PdCuZn2 in P4/mmm; AM05; electronic density of states near the Fermi level (within about 0.2 eV): 0.322 states/eV per atom; mean Fermi velocity ⟨vF⟩: 8.615 10⁵ m/s
WNi3Ga2 in P4/mmm; TPSS; electronic density of states near the Fermi level (within about 0.2 eV): 0.607 states/eV per atom